intermetallic Y3RuAg2 (space group P4/mmm, tetragonal) / r2SCAN / bare Drude plasma energy: 4.61 eV / smallest principal Drude plasma energy ħω_p: 4.45 eV / energy of the lowest plasmon mode: 11.45 eV / −ε′/ε″ (633 nm): 0.19 / solar energy absorption of an opaque layer: 42 % / visible transmittance T_vis at a film thickness of 10 nm: 36 %
intermetallic Ca2RuCu3Ga4 (space group P-4m2, tetragonal) / r2SCAN / bare Drude plasma energy: 4.64 eV / smallest principal Drude plasma energy ħω_p: 3.09 eV / energy of the lowest plasmon mode: 13.90 eV / −ε′/ε″ (633 nm): 0.66 / solar energy absorption of an opaque layer: 33 % / visible transmittance T_vis at a film thickness of 10 nm: 27 %
intermetallic ZrPd (space group Pmma, orthorhombic) / r2SCAN / bare Drude plasma energy: 5.32 eV / smallest principal Drude plasma energy ħω_p: 4.69 eV / energy of the lowest plasmon mode: 12.23 eV / −ε′/ε″ (633 nm): 0.52 / solar energy absorption of an opaque layer: 39 % / visible transmittance T_vis at a film thickness of 10 nm: 38 %
intermetallic Y3Rh2IrZn3 (space group P-62m, hexagonal) / r2SCAN / bare Drude plasma energy: 3.69 eV / smallest principal Drude plasma energy ħω_p: 3.56 eV / energy of the lowest plasmon mode: 13.83 eV / −ε′/ε″ (633 nm): 0.08 / solar energy absorption of an opaque layer: 39 % / visible transmittance T_vis at a film thickness of 10 nm: 21 %